{"compound": "elementary step MoOBr4* + * → MoOBr3* + Br* on Mo(111)", "method": "optB88-vdW//rev-vdW-DF2", "remark": "the same calculation in rev-vdW-DF2 missed its lab check; no saddle, as the path falls straight to the products; a reactant or product has no intact minimum; further bonds break past the saddle", "barrier along the proposed path, relative to the gas-phase reactant [eV]": -7.37}
{"compound": "Zn(C2H5)2* dissociation into Zn(C2H5)* and C2H5* on Rh(111)", "method": "optB88-vdW//rev-vdW-DF2", "remark": "the same calculation in rev-vdW-DF2 missed its lab check; it probably has a faster way to split; no saddle, as the path falls straight to the products; a reactant or product has no intact minimum", "barrier along the proposed path, relative to the gas-phase reactant [eV]": -1.44}
{"compound": "reaction Al(CH3CH(CH2)CH3)3* → Al(CH3CH(CH2)CH3)2* + CH3CH(CH2)CH3* on Al-terminated θ-CuAl2(001) precovered with 1.6 CH3CH(CH2)CH3 per nm²", "system": "slab area 1.83 × 10⁻¹⁴ cm² per cell", "method": "rev-vdW-DF2", "remark": "this method missed its lab check on clean surfaces' barriers; counts from the reactant's rearranged layer; the top may be too high, as its layer is in a higher form than the reactant's; no saddle, as the path falls straight to the products", "barrier along the proposed path, relative to the gas-phase reactant [eV]": -1.39}
{"compound": "O3* → O2* + O* on EtCp-precovered Ru(0001) (1.3 EtCp/nm²)", "system": "slab area 1.59 × 10⁻¹⁴ cm² per cell", "method": "optB88-vdW//rev-vdW-DF2", "remark": "the same calculation in rev-vdW-DF2 missed its lab check on clean surfaces' barriers; no saddle, as the path falls straight to the products; a reactant or product has no intact minimum; further bonds break past the saddle", "barrier along the proposed path, relative to the gas-phase reactant [eV]": -3.74}
{"compound": "the reaction BH3* → BH2* + H* on Ir(111) precovered with 7.8 F per nm²", "system": "1.03 nm² cell", "method": "RPBE//rev-vdW-DF2", "remark": "any barrier to entering the layer is left out; no saddle was found on the path", "barrier along the proposed path, relative to the gas-phase reactant [eV]": -1.91}
{"compound": "reaction AlH2(Me-amd)* → AlH(Me-amd)* + H* on Cu(111)", "system": "Me-amd: N,N'-dimethylacetamidinate", "method": "rev-vdW-DF2", "remark": "this method missed its lab check; no saddle, as the path falls straight to the products; a reactant or product has no intact minimum", "barrier along the proposed path, relative to the gas-phase reactant [eV]": -1.58}
{"compound": "elementary reaction SiH2I2* → SiHI2* + H* on the Si-terminated (111) surface of C54-phase TiSi2 at a preadsorbed Ti coverage of 17.6 nm⁻²", "system": "slab area 1.36 × 10⁻¹⁴ cm² per cell", "method": "RPBE//rev-vdW-DF2", "remark": "no saddle, as the path falls straight to the products; a reactant or product has no intact minimum; further bonds break past the saddle", "barrier along the proposed path, relative to the gas-phase reactant [eV]": -3.13}
{"compound": "the reaction Al(C2H5)3* → Al(C2H5)2* + C2H5* on Al-terminated RuAl(100) precovered with 14.9 Al per nm²", "system": "1.07 nm² cell", "method": "r2SCAN+rVV10//rev-vdW-DF2", "remark": "the same calculation in rev-vdW-DF2 missed its lab check on clean surfaces' barriers; the layer is metastable; no saddle, as the path falls straight to the products", "barrier along the proposed path, relative to the gas-phase reactant [eV]": -1.41}
{"compound": "the reaction Al(CH3)2Br* → Al(CH3)Br* + CH3* on W(110)", "method": "RPBE//rev-vdW-DF2", "remark": "no saddle, as the path falls straight to the products; a reactant or product has no intact minimum", "barrier along the proposed path, relative to the gas-phase reactant [eV]": -1.28}
{"compound": "surface reaction Cl2(ads) → 2 Cl(ads) on Si-terminated IrSi(011) (lattice constants b < a < c)", "method": "rev-vdW-DF2", "remark": "this method missed its lab check; no saddle, as the path falls straight to the products; a reactant or product has no intact minimum", "barrier along the proposed path, relative to the gas-phase reactant [eV]": -1.28}
{"compound": "reaction HCl* → Cl* + H* on Sc/Si-terminated ScSi(010) (axes c < a < b)", "method": "r2SCAN+rVV10//rev-vdW-DF2", "remark": "the same calculation in rev-vdW-DF2 missed its lab check; probably too high; no saddle, as the path falls straight to the products; a reactant or product has no intact minimum", "barrier along the proposed path, relative to the gas-phase reactant [eV]": -0.60}